Computed values

| Crystal | System | Method | Remark | Result |
|---|---|---|---|---|
| amorphous InGaZnO4 with a low mass density of 5.24 g cm⁻³ | Zn atom (bonded to 4 O; 3.73 Å from the defect) at interstitial H (charge -1; as a hydroxyl; nearest metals Ga at 2.4 Å, Zn at 2.8 Å, In at 2.9 Å, Ga at 3.0 Å and Ga at 3.2 Å) | HSE06 on r²SCAN geometries | such values missed their lab check; a learned potential made the glass; it may ionize in a larger cell; metals trap two of the electrons, and in HSE06 such forms are almost never as stable as charge +1; includes a lasting rearrangement of the glass | ⁶⁷Zn quadrupole coupling constant (C_Q) 21.4 MHz |
| a-InZnO (In:Zn = 1:3) | Zn atom (bonded to 4 O; 3.06 Å from the defect) at interstitial H (charge -1; as H on metal; nearest metals Zn at 1.6 Å, Zn at 1.7 Å, In at 2.7 Å, Zn at 2.7 Å and In at 2.8 Å) | r²SCAN | such values missed their lab check; a learned potential made the glass; usually not the lowest form at this charge | ⁶⁷Zn quadrupole coupling constant (C_Q) 13.2 MHz; EFG tensor asymmetry 0.43 |
| a-GaZnO (Ga:Zn = 1:1) | Zn atom (bonded to 4 O at 1.90 to 2.06 Å), quenched sample no. 2, free of defects | HSE06 on r²SCAN geometries | such values missed their lab check; a learned potential made the glass | ⁶⁷Zn quadrupole coupling constant (C_Q) 22.2 MHz |
| a-GaZnO (Ga:Zn = 1:5) | Zn atom (bonded to 4 O; 3.69 Å from the defect) at interstitial H (charge -1; as a hydroxyl; nearest metals Zn at 2.5 Å, Zn at 2.6 Å, Zn at 2.7 Å, Zn at 3.0 Å and Zn at 3.0 Å) | HSE06 on r²SCAN geometries | such values missed their lab check; a learned potential made the glass; it may ionize in a larger cell; metals trap two of the electrons, and in HSE06 such forms are almost never as stable as charge +1 | ⁶⁷Zn quadrupole coupling constant (C_Q) -21.6 MHz |
| a-InZnO (In:Zn = 1:1) | Zn atom (bonded to 4 O; to 5 O without the defect; 2.28 Å from the defect) at interstitial H (charge +1; as a hydroxyl; nearest metals Zn at 2.3 Å, Zn at 2.5 Å, In at 2.6 Å, Zn at 2.9 Å and In at 2.9 Å) | r²SCAN | such values missed their lab check; a learned potential made the glass | ⁶⁷Zn quadrupole coupling constant (C_Q) -15.4 MHz; EFG tensor asymmetry 0.75 |
| amorphous In-Ga-Zn-O (In:Ga:Zn = 1:1:2) | Zn atom (bonded to 4 O; 3.18 Å from the defect) at interstitial H (charge +1; as a hydroxyl; nearest metals Zn at 2.6 Å, In at 2.6 Å, In at 2.8 Å, Zn at 2.8 Å and Ga at 3.0 Å) | r²SCAN | such values missed their lab check; a learned potential made the glass | ⁶⁷Zn quadrupole coupling constant (C_Q) 27.0 MHz; EFG tensor asymmetry 0.55 |
| amorphous In-Ga-Zn-O (In:Ga:Zn = 1:1:4) | Zn atom (bonded to 4 O; 2.93 Å from the defect) at interstitial H (charge +1; as a hydroxyl; nearest metals Ga at 2.5 Å, Zn at 2.5 Å, Zn at 2.5 Å, Zn at 2.6 Å and Zn at 2.9 Å) | LAK on r²SCAN geometries | such values missed their lab check; a learned potential made the glass | ⁶⁷Zn quadrupole coupling constant (C_Q) -17.0 MHz |
| amorphous In-Ga-Zn-O (In:Ga:Zn = 2:1:2) | Zn atom (bonded to 4 O; 3.70 Å from the defect) at interstitial H (charge -1; as a hydroxyl; nearest metals Ga at 2.3 Å, In at 2.4 Å, Zn at 2.7 Å, In at 2.7 Å and Zn at 2.8 Å) | r²SCAN | such values missed their lab check; a learned potential made the glass; it may ionize in a larger cell; metals trap two of the electrons, and in HSE06 such forms are almost never as stable as charge +1 | ⁶⁷Zn quadrupole coupling constant (C_Q) 29.2 MHz; EFG tensor asymmetry 0.01 |